DFT results

Ir<sub>3</sub>Pt(010) (Pmmn) (slab thickness = 7.7 Å) was studied in MACE-MPA-0 (machine-learned potential), where its surface energy equals 2.60 J m-2.